First-principles data

crystal, case, theory, remark, result
bare AlN(10-10), "ordered monolayer of the phosphonic acid C10H6F17O3P (R-PO(OH)2 → RPO3H* + H*, R = 1H,1H,2H,2H-perfluorodecyl, H* on a surface anion)", rev-vdW-DF2, "this kind of calculation missed its lab check; at one density or more, protons moved, so the layer isn't quite the equation's product", "packing density with the lowest energy per molecule (out of 2.16, 2.59 and 3.24) 3.24 molecules/nm²"
pristine α-Al2O3(1-102), "ordered monolayer of the phosphonic acid C4H11O3P (R-PO(OH)2 → RPO3H* + H*, R = butyl, H* on a surface anion)", rev-vdW-DF2, "this kind of calculation missed its lab check; at one density or more, protons moved, so the layer isn't quite the equation's product", packing density with the lowest energy per molecule (out of 2.74 and 4.11) 2.74 molecules/nm²
bare W(110) surface, "ordered monolayer of the thiol C11H25NS (R-SH → RS* + ½ H2, R = 11-aminoundecyl)", optB88-vdW on rev-vdW-DF2 geometries, this kind of calculation missed its lab check, "packing density with the lowest energy per molecule (out of 3.54, 4.04 and 4.72) 3.54 molecules/nm²"
"unpassivated θ-TaN(0001), Ta-terminated", "ordered monolayer of the carboxylic acid C13H26O2 (R-COOH → RCOO* + ½ H2, R = dodecyl)", r²SCAN+rVV10 on rev-vdW-DF2 geometries, "this kind of calculation missed its lab check; at one density or more, a carboxylate has bent over, and binds through its carbon too", "packing density with the lowest energy per molecule (out of 3.84, 4.48 and 5.38) 3.84 molecules/nm²"
bare Rh(111), "ordered monolayer of the phosphonic acid C2H7O3P (R-PO(OH)2 → RPO3H* + ½ H2, R = ethyl)", optB88-vdW on rev-vdW-DF2 geometries, this kind of calculation missed its lab check, "packing density with the lowest energy per molecule (out of 3.22, 4.02 and 4.6) 4.02 molecules/nm²"
clean NiAl(110), "ordered monolayer of the sulfonic acid C6H6O3S (R-SO3H → RSO3* + ½ H2, R = phenyl)", BEEF-vdW on rev-vdW-DF2 geometries, this kind of calculation missed its lab check, packing density with the lowest energy per molecule (out of 3.46 and 4.33) 3.46 molecules/nm²
pristine (110) surface of rutile SnO2, "ordered monolayer of the alcohol C18H38O (R-OH → RO* + H*, R = octadecyl, H* on a surface anion)", BEEF-vdW on rev-vdW-DF2 geometries, "this kind of calculation missed its lab check; sensitive to the slab's thickness; at one density or more, protons moved, so the layer isn't quite the equation's product", "packing density with the lowest energy per molecule (out of 2.33, 3.11 and 4.66) 2.33 molecules/nm²"
clean GaN(10-10), "ordered monolayer of the thiol C11H22S (R-SH → RS* + H*, R = undec-10-enyl, H* on a surface anion)", r²SCAN+rVV10 on rev-vdW-DF2 geometries, this kind of calculation missed its lab check, "packing density with the lowest energy per molecule (out of 2.43, 3.04 and 4.06) 3.04 molecules/nm²"